Computed values

## hexagonal GaN, phosphorus-phosphorus pair (PN–PN), charge +1, spin 1/2, about Cs symmetry, nucleus: Ga with 3 N at 1.92 to 1.93 Å and 1 P at 2.23 Å, 2.23 Å from the atom with the most spin, mean of 2 alike
DD-PBE0 on HSE06 geometries results
remark: this charge is never the stable one; the isotropic part lacks core polarization
isotropic ⁶⁹Ga hyperfine coupling a: -26.0 MHz
axial ⁶⁹Ga hyperfine coupling b (A∥ = a + 2b): -1.20 MHz